First-principles data

interstitial O near the interface of SiO2 on Si0.5Ge0.5(001) strained to Si, 0.9 Å into the Si0.5Ge0.5 from interface 2, bonded to 2 Si at charge 0, bonded to 2 Si at charge -2; DFT (r2SCAN) (remark: one site in one model; one charge is only metastable; the defect moves or rebonds away from this site; its depth differs with its charge; the same calculation in HSE06 missed its lab check); transition level above valence band of Si0.5Ge0.5 (0/-2): 2.00 eV